crystal  space group  case  method  remark  result
RuPt2  Immm, No. 71  -  r²SCAN  -  crystal density 18.41 g/cm³; E_compound − E_competing phases 46 meV per atom; crystal binding energy relative to isolated atoms 5.86 eV per atom; density of states at the Fermi level 1.24 per eV per atom
HfGe  Immm, No. 71  -  r²SCAN  -  shear modulus 44 GPa; Young's modulus E 117 GPa
InI2Br  P1, No. 1  (010) surface  r2SCAN+rVV10  -  surface energy per unit area 0.21 J m⁻²
Ag2SiP2  I-42d, No. 122  (110) surface  r²SCAN  perhaps lowered by a distortion  surface energy per unit area 0.23 J m⁻²